When the etch step (*O)2SiF2 + HF(g) + HF(g) → (*O)SiF3 + *OH + HF(g) (HF breaking the Si-O back bond, with a second HF as the proton's relay; once the site has reacted with 1 HF) on amorphous SiO2 surface with 1.4 free OH/nm² (site: Si, initial bonds: F 1.58 Å, F 1.58 Å, O 1.59 Å, O 1.61 Å, bond broken: 1.59 Å, cell area: 1.45 nm²) is calculated with rev-vdW-DF2//r2SCAN+rVV10 (remark: r2SCAN+rVV10 missed its lab check on barriers; one patch of a glass that a learned potential made; one site of one small amorphous model; other bonds change too; the surface is metastable, as it has a lower form), the activation energy E_a with respect to the adsorbed reactant state is 1.13 eV and the transition-state energy minus the sum of the isolated reactant energies is 0.21 eV.

When the etch step (*Ge)2(*GeH)Ge(NH2) + H2O(g) → (*Ge)2Ge(NH2)(OH) + *GeH2 (H2O breaking the Ge-Ge dimer bond) on H-Ge(100) surface (2×1, 1 H on each dimer atom) (periodic slab with a lateral area of 1.28 nm²) is calculated with RPBE//r2SCAN+rVV10 (remark: r2SCAN+rVV10 missed its lab check on barriers), the activation energy E_a with respect to the adsorbed reactant state is 1.30 eV, the transition-state energy minus the sum of the isolated reactant energies is 1.23 eV and the reverse barrier height is 0.72 eV.

We ran r2SCAN+rVV10 on the etch step H2O2(g) → H2O (near the surface, with no covalent bond to it) + O (on the site's neighbour Si and a further Si), with the surface's Si-Si parted (the first reaction of H2O2 near the Si-Si back bond of (*Si)2(*SiH)SiH; biaxially strained by -2%) on H-Si(100) surface (2×1, 1 H on each dimer atom) (periodic slab with a lateral area of 1.14 nm²) (remark: this method missed its lab check on barriers; another bond may react more easily) and found that its activation energy E_a with respect to the adsorbed reactant state is 0.79 eV, its transition-state energy minus the sum of the isolated reactant energies is 0.52 eV and its largest energy rise from any state to a later one on the reaction profile (overall barrier) is 0.79 eV.

When the reaction N-SiH2(NHtBu)* + NH2 → N-SiH2(NH2)* + NHtBu (ligand's substitution by a radical; following N-H* + SiH2(NHtBu)2 → N-SiH2(NHtBu)* + tBuNH2; the grafted Si is bonded to one NH of the surface) on β-Si3N4(0001) with 6.0 NH2 and 6.0 NH per nm² (1.50 nm² cell) is calculated with HSE06-D3(BJ)//r2SCAN+rVV10 with a ωB97M-V cluster correction (remark: not checked against measurements; a barrierless path may exist), the ΔE‡ (from the start of the path) is 0.17 eV, the ΔE‡ measured from the infinitely separated reactants is -0.07 eV, the reverse barrier from the adsorbed products is 0.52 eV and the overall barrier height, largest energy difference between any state and a later, higher one, counting desorption is 0.38 eV.